Calculated properties

GGA-PBE gives SrBeO$_2$ [I$\bar{4}$2d, No. 122] a volume per atom of 11.5 Å³ per atom.